Calculated properties

We ran GGA-PBEsol on InBN2 (#156) and found that its effective mass of electrons is 0.17 m_0.
When AlPO4 tridymite (#186) (+2.4% biaxial strain in the (0001) plane, other dimensions held) is calculated with GGA-PBE, the effective mass of electrons is 0.57 m_0.
We ran LDA on InGaSeTe (Ima2) and found that its effective mass of electrons is 0.21 m_0.
When ZrSn2S6 (C2/m) (-2.25% biaxial strain in the (001) plane, other dimensions held) is calculated with GLLB-SC, the effective mass of electrons is 0.73 m_0.
When SnPb2Se2Te (#156) (at 1.5 GPa) is calculated with GGA-PBE (remark: doubtful: the gap is so narrow that the bands may be inverted), the effective mass of electrons is 0.11 m_0.
We ran revTPSS on HfZrGe2O8 (I-4) (+1.6% biaxial strain in the (001) plane) and found that its effective mass of electrons is 0.77 m_0.
When BAl3As4 (Amm2) (-1.5% biaxial strain in the (100) plane) is calculated with GLLB-SC, the effective mass of electrons is 0.18 m_0.
When Pb3ZrTi2O9 (Cmmm) is calculated with LDA, the effective mass of electrons is 0.68 m_0.
We ran GGA-PBEsol on NbNaO2S (#123) (at 5 GPa) (remark: doubtful) and found that its effective mass of electrons is 0.23 m_0.
When orthorhombic CaBr2 (+1.2% biaxial strain in the (100) plane) is calculated with vdW-DF-cx, the effective mass of electrons is 0.80 m_0.
We ran r²SCAN on an ultrathin sheet of ordered In0.5Ga0.5S and found that its effective mass of electrons is 0.23 m_0.
When W2GaCuO8 (#15) (-1% biaxial strain in the (100) plane) is calculated with GGA-PBEsol (remark: doubtful), the effective mass of electrons is 1.84 m_0.
When Sr2ScNbO6 (P4/mmm) is calculated with r²SCAN (remark: doubtful), the effective mass of electrons is 0.46 m_0.
When AlIn2P2As (#8) is calculated with LDA, the effective mass of electrons is 0.08 m_0.
We ran PBEsol+D3(BJ) on SrSnO3 (P63mc) and found that its effective mass of electrons is 0.36 m_0.
We ran GGA-PBE on W2CuLi2O8 (#2) (+3% uniaxial strain along [100], other dimensions held) and found that its effective mass of electrons is 1.30 m_0.
We ran GGA-PBE on Sr2SBr2 (#72) and found that its effective mass of electrons is 0.38 m_0.
We ran GGA-PBEsol on ordered Hf0.5Ti0.5O2 (#12) and found that its effective mass of electrons is 0.79 m_0.
We ran PBE+U on ZnCa3F8 (#65) and found that its effective mass of electrons is 0.60 m_0.
We ran r²SCAN+rVV10 on Ga3AlP3As (Cm) (+1.5% uniaxial strain along [010]) and found that its effective mass of electrons is 0.35 m_0.
We ran GGA-PBEsol on MgZnGe2O6 (Cm) and found that its effective mass of electrons is 0.29 m_0.
We ran GGA-PBEsol on ordered Cd0.875Zn0.125S (#156) (+1.6% biaxial strain in the (11-20) plane) and found that its effective mass of electrons is 0.12 m_0.
When natrite (Na2CO3) is calculated with GGA-PBE, the effective mass of electrons is 0.61 m_0.
We ran GGA-PBEsol on Zn5MgO6 (#156) (-2% biaxial strain in the (0001) plane) and found that its effective mass of electrons is 0.18 m_0.